[r2SCAN meta-GGA] Ti at the Σ3 (111)[1-10] symmetric tilt grain boundary (coherent twin) in fcc Rh, substituting for Rh, 3.2 solute atoms per nm²: smallest distance between an titanium atom and any rhodium atom = 2.65 Å, Bader partial charge on the Ti solute = 1.55 e, expansion normal to the boundary relative to the clean boundary = 0.01 Å